At the one-shot HSE06 on r2SCAN+rVV10 orbitals and geometries level, a substrate-free ZrO2 film 6 cation layers thick, cut parallel to the (-111) plane of the monoclinic P21/c crystal (bare, doped with 1 Ce for Zr per 44 Å² cell, dopants in the outermost cation layer) (remark: the same calculation in r2SCAN+rVV10 missed its lab check) shows a Ce segregation energy relative to the film centre, negative when favourable of -0.919 eV per Ce.
According to PBEsol on r2SCAN+rVV10 geometries, a polar o-phase (Pca21) HfO2 (100) film with 6 layers of metal ions and vacuum on both sides (polar axis c, 1×2 cell, bare, doped with 1 Ce for Hf per 51 Å² cell, dopants in the second cation layer) (remark: the same calculation in r2SCAN+rVV10 missed its lab check) has a Ce segregation energy relative to the film centre, negative when favourable of -0.107 eV per Ce.